rev-vdW-DF2 gives SiHI$_{2}$ adsorbed on the mixed cobalt/silicon-terminated (100) face of CoSi already covered with 3.4 CO species per square nanometer (A = 1.17 nm²) a shortest Si–Co bond length between adsorbate and surface of 2.23 Å, a shortest Si(adsorbate)–Si(surface) bond length of 2.32 Å, a shortest H–Co bond length between adsorbate and surface of 1.53 Å, a shortest I–Co bond length between adsorbate and surface of 2.59 Å, a maximum I-Si bond length within the adsorbate of 2.65 Å and a Si-H bond length of the adsorbed species of 1.83 Å.